Formula, Symmetry, Functional, Remark, Result
YTiSi3, P63/mmc, r²SCAN, -, "absorption cross section per particle volume (C_abs/V) for a small sphere immersed in water, 400 to 700 nm 11 μm²/μm³; absorption cross section per particle volume (C_abs/V) for a small sphere immersed in water, 700 to 1350 nm 4.8 μm²/μm³"
Sr2PdZn4Ga3, P-4m2, r²SCAN, -, gallium 4p occupation number per atom 3.2; DOS-weighted average of E − EF over occupied Ga 4p states -2.26 eV
C24H12B2N4S4, P-1, r²SCAN+rVV10, -, m*h (∥ [1−10]) 0.83 m_0; hole effective mass along a direction 12° from [110] 24 m_0
CuInCrS4, Imma, r²SCAN, -, density of states at the Fermi energy 0.45 per eV per atom
K2Hg3Ge2S8, Aea2, r²SCAN+rVV10, -, K/G 1.89; longitudinal wave velocity 2.93 km s⁻¹; transverse wave speed cT 1.63 km s⁻¹; average speed of sound 1.81 km s⁻¹; θ_Debye 184 K; κ_min 0.40 W/(m·K)
Y2Pt3CuSi4, P-4m2, r²SCAN, "metallic, and in good metals electrons carry most of the heat", K/G 2.71; longitudinal wave velocity 5.04 km s⁻¹; transverse wave speed cT 2.50 km s⁻¹; average speed of sound 2.81 km s⁻¹; θ_Debye 326 K; κ_min 0.85 W/(m·K)
Zr2Ni2Zn, P4/mbm, r²SCAN, -, zirconium 4d occupation number per atom 3.3; DOS-weighted average of E − EF over occupied Zr 4d states -2.30 eV; nickel 3d occupation number per atom 8.8; DOS-weighted average of E − EF over occupied Ni 3d states -2.35 eV; zinc 3d occupation number per atom 9.9; DOS-weighted average of E − EF over occupied Zn 3d states -7.05 eV
V3C2, R-3c, r²SCAN, -, NN V–C separation 1.99 Å
La5Zn2Ga5, C2/m, r²SCAN, -, calculated electronic band gap 0.00 eV
Y3Al2Ge4, C2/m, r²SCAN, -, elastic constant C46 9.4 GPa
Ca3SeS2, P-3m1, r²SCAN, -, selenium 4p occupation number per atom 5.4; occupied Se 4p band centre relative to the VBM -1.34 eV; sulfur 3p occupation number per atom 5.4; occupied S 3p band centre relative to the VBM -1.72 eV
Sr2CuAsN, P2_1/m, r²SCAN, -, elastic constant C11 94.9 GPa; elastic constant C12 44.6 GPa; elastic constant C13 35.9 GPa; elastic constant C22 108 GPa; elastic constant C23 38.1 GPa; elastic constant C33 100 GPa
C17H16AgClN2, P-1, HSE06, -, calculated minimum direct band gap 4.54 eV; calculated E_gap with SO coupling 4.50 eV
Cu2ScCrO4, P-3m1, r²SCAN+U, -, copper electric field gradient (Vzz) -8.32 ×10²¹ V/m²; Cu-site field-gradient asymmetry parameter 0.00; Cu quadrupolar coupling constant CQ (absolute value) 44.3 MHz; Cu NQR frequency ν_NQR (highest line) 22.1 MHz; scandium electric field gradient (Vzz) 2.48 ×10²¹ V/m²; Sc-site field-gradient asymmetry parameter 0.00
Ca2LaCBi, P4/mmm, r²SCAN+rVV10, -, "absorption cross section per particle volume (C_abs/V) for a small sphere immersed in water, 400 to 700 nm 9.1 μm²/μm³; absorption cross section per particle volume (C_abs/V) for a small sphere immersed in water, 700 to 1350 nm 5.2 μm²/μm³"
SrLaNi4Si2, P-6m2, r²SCAN, -, ε2^inter(3 eV) 9.5; ε2^inter(5 eV) 5.9
C13H20Br2N4Ni, P-1, r²SCAN+rVV10 shifted to the HSE06 gap, -, RI (long-wavelength limit) 1.69; optical dielectric constant 2.87; n at 589 nm 1.72; Δn(λ → ∞) 0.099; birefringence value (Δn) at λ = 589 nm 0.108; Abbe number 36
Li3AuHg2In3, P-62m, r²SCAN, -, "resistivity × MFP, worst axis 14.8 ×10⁻¹⁶ Ω m²"
CaCdF4, P4/mmm, r²SCAN shifted to the HSE06 gap, -, "E_onset (direct absorption, α = 1/μm) 7.21 eV; calculated energy difference ΔE (absorption onset minus band gap) 0.83 eV; E_onset (direct absorption, α = 10/μm) 7.58 eV; direct-transition absorption coefficient α(589 nm) 0.00 per μm; limiting efficiency of a 0.5-micrometre-thick solar cell based on the direct absorption spectrum 0.0 %"
MgTaSn, P4/nmm, r²SCAN, -, calculated electronic band gap 0.00 eV
Ba3P2S8, P2_1/c, r²SCAN+rVV10, -, "pressure coefficient of the band gap dE_g/dP -91.6 meV/GPa; calculated band-gap deformation potential dE_g/d ln V 3.33 eV; calculated direct band gap deformation potential ∂Eg,dir/∂ln V 3.33 eV; bulk modulus under hydrostatic loading 36.3 GPa"
GaAl(PO4)2, C2, r²SCAN, -, ⟨V_Bader⟩(Ga) 8.7 Å^3; ⟨V_Bader⟩(Al) 3.5 Å^3; ⟨V_Bader⟩(P) 2.7 Å^3; ⟨V_Bader⟩(O) 18.6 Å^3
Ag3BiTe4, Pmn2_1, r²SCAN+rVV10, -, "resistivity × MFP, worst axis 62.5 ×10⁻¹⁶ Ω m²"
CsNaPo, P4/nmm, r²SCAN+rVV10, -, calculated minimum direct band gap 1.98 eV; calculated E_gap with SO coupling 1.24 eV
AgCoF3, C2/m, r²SCAN+U shifted to the HSE06 gap, -, "refractive index (589 nm, 31° from c) 1.66; real part of the refractive index for E ∥ b at 589 nm 1.67; refractive index at 589 nm in a direction 20° from the a axis 1.75"
Fe17InO24, Imm2, r²SCAN+U shifted to the HSE06 gap, -, "calculated energy difference ΔE (absorption onset minus band gap) 0.45 eV; E_onset (direct absorption, α = 10/μm) 1.55 eV; direct-transition absorption coefficient α(589 nm) 1.9 per μm; limiting efficiency of a 0.5-micrometre-thick solar cell based on the direct absorption spectrum 20.3 %"
CrTi2S6, C2/m, r²SCAN+rVV10, -, V/N 19.2 A^3/atom
Au3In2Ga, Cmcm, r²SCAN, -, ⟨V_Bader⟩(Au) 23.6 Å^3; ⟨V_Bader⟩(In) 19.6 Å^3; ⟨V_Bader⟩(Ga) 14.7 Å^3
La2CuGe3, Fmmm, r²SCAN, -, density of states at the Fermi energy 0.32 per eV per atom
ScFe4B2, Cmmm, r²SCAN, -, "resistivity × MFP, worst axis 14.5 ×10⁻¹⁶ Ω m²; spin polarization of the current 20 %"
La2RuAu, P2/m, r²SCAN, -, partial DOS of La 5d states at EF per eV and La atom 0.51; partial DOS of La 4f states at EF per eV and La atom 0.069; partial DOS of Ru 4d states at EF per eV and Ru atom 0.40; partial DOS of Au 5d states at EF per eV and Au atom 0.046
Mg8Ag2Sn, Imm2, r²SCAN, -, bulk modulus B 49 GPa